Simulation summary

1. gaseous Ta(SiMe3)Cl4⁻, doublet, anion of: tetrachloro(trimethylsilyl)tantalum: ωB97X-D3(BJ) distance between the tantalum and silicon atoms 2.569 angstrom, shortest center-to-ligand Ta-Cl distance 2.341 angstrom, longest Ta–Cl distance from the central atom to a ligand 2.410 angstrom, smallest Cl–Ta–Cl bond angle 90 deg, widest angle at tantalum between two Ta–Cl bonds 179 deg, smallest Cl–Ta–Si bond angle 88 deg
2. gaseous Ta(SiMe3)F4, name: tetrafluoro(trimethylsilyl)tantalum: ωB97X-D3(BJ) distance between the tantalum and silicon atoms 2.616 angstrom, shortest center-to-ligand Ta-F distance 1.866 angstrom, longest Ta–F distance from the central atom to a ligand 1.884 angstrom, smallest F–Ta–F bond angle 91 deg, widest angle at tantalum between two Ta–F bonds 172 deg, smallest F–Ta–Si bond angle 83 deg
3. reaction of TaCl5 with Si2H6 to form Ta(SiH3)Cl4 and SiH3Cl in the gas phase: ωB97X-D3(BJ) interatomic distance R(Ta-Si) of the newly created bond in the first product 2.60 angstrom, MBO(Ta–Si) for the new bond in the first product 0.98, partial atomic charge (Hirshfeld) on Ta in product 1 0.51 e, newly formed Si–Cl bond distance in product 2 2.05 angstrom, Mayer bond index for the Si-Cl bond formed in the second product 1.13, q_Hirshfeld(Si) in product 2 0.34 e